HfTi<sub>2</sub>O (hafnium titanium oxide) (Cmmm); LAK; DOS near E<sub>F</sub> (about ±0.2 eV): 0.470 states/eV per atom; ⟨v<sub>F</sub>⟩: 3.677 10⁵ m/s
BaRu<sub>2</sub>O<sub>6</sub> (barium ruthenium oxide) (P-31m); DFT-PBEsol; DOS near E<sub>F</sub> (about ±0.2 eV): 0.564 states/eV per atom; G<sub>H</sub>: 33.48 GPa; Young's modulus (Voigt–Reuss–Hill average): 90.07 GPa; elastic stiffness c11: 206.5 GPa; elastic stiffness c12: 134.6 GPa; elastic stiffness c13: 57.45 GPa
CaSn<sub>2</sub>Sb (calcium tin antimonide) (P4/mmm), -4.5% biaxial strain in the (001) plane; DFT-HSE06; DOS near E<sub>F</sub> (about ±0.2 eV): 0.437 states/eV per atom; mean in-plane stress σ<sub>∥</sub> (positive = tensile): -4.039 GPa
intermetallic SrAuAg (P-6m2); WC; DOS near E<sub>F</sub> (about ±0.2 eV): 0.344 states/eV per atom; ⟨v<sub>F</sub>⟩: 7.382 10⁵ m/s
Sc<sub>2</sub>CdSi<sub>2</sub> (scandium cadmium silicide) (P4/mbm); DFT-PBEsol; DOS near E<sub>F</sub> (about ±0.2 eV): 0.348 states/eV per atom; G<sub>H</sub>: 66.03 GPa; Young's modulus (Voigt–Reuss–Hill average): 161.9 GPa; elastic stiffness c11: 164.8 GPa; elastic stiffness c12: 61.31 GPa; elastic stiffness c13: 71.92 GPa
intermetallic Mg<sub>4</sub>RhPd<sub>2</sub>Au (R-3m); TM; DOS near E<sub>F</sub> (about ±0.2 eV): 0.427 states/eV per atom
intermetallic Au<sub>2</sub>PtZn<sub>4</sub> (R-3m); MS-B86bl; DOS near E<sub>F</sub> (about ±0.2 eV): 0.217 states/eV per atom
SbTe (I4/mmm); DFT (LDA); DOS near E<sub>F</sub> (about ±0.2 eV): 0.395 states/eV per atom; ⟨v<sub>F</sub>⟩: 11.51 10⁵ m/s
Sc<sub>4</sub>PAsBi<sub>2</sub> (P2/m), +1.8% shear strain between [010] and [001]; DFT (LDA); DOS near E<sub>F</sub> (about ±0.2 eV): 0.336 states/eV per atom; E<sub>strained</sub> − E<sub>unstrained</sub>: 1.077 meV atom⁻¹; τ: 0.867 GPa
trigonal VWS3Se (P3m1, no. 156), +0.5% (0001) biaxial strain; MS2; DOS near E<sub>F</sub> (about ±0.2 eV): 0.229 states/eV per atom; spin polarisation near the Fermi level: -64.50 %; largest single-site spin moment (m<sub>max</sub>): 0.933 μ_B
Ge<sub>5</sub>C (P3m1); DFT-PBEsol; DOS near E<sub>F</sub> (about ±0.2 eV): 0.102 states/eV per atom; Drude ħω_p (rms average over x, y and z): 1.594 eV; ω<sub>p</sub> (basal plane): 1.884 eV; free-carrier plasma energy in the c direction: 0.727 eV; ρ × λ (directional average): 104.0 10⁻¹⁶ Ω m²; basal-plane resistivity scaling figure of merit (ρ<sub>0λ</sub>): 77.15 10⁻¹⁶ Ω m²
Ni<sub>2</sub>GaSb (nickel gallium antimonide) (P-6m2), on the lattice of Ni2SnSb; r2SCAN+rVV10; DOS near E<sub>F</sub> (about ±0.2 eV): 0.548 states/eV per atom; ⟨v<sub>F</sub>⟩: 6.339 10⁵ m/s
intermetallic V<sub>2</sub>Cr<sub>3</sub> (I4/mmm), -1% biaxial strain in the (110) plane; r2SCAN+rVV10; DOS near E<sub>F</sub> (about ±0.2 eV): 0.623 states/eV per atom; E<sub>strained</sub> − E<sub>unstrained</sub>: 2.489 meV atom⁻¹; mean in-plane stress σ<sub>∥</sub> (positive = tensile): -3.411 GPa
ZrPtS3Te (P3m1); DFT (LDA); DOS near E<sub>F</sub> (about ±0.2 eV): 0.190 states/eV per atom
TiIr5P (P4/mmm), on the lattice of TiPt5P; LDA (VWN); DOS near E<sub>F</sub> (about ±0.2 eV): 0.593 states/eV per atom
Mg<sub>6</sub>SiSn (Amm2); DFT-r2SCAN; DOS near E<sub>F</sub> (about ±0.2 eV): 0.346 states/eV per atom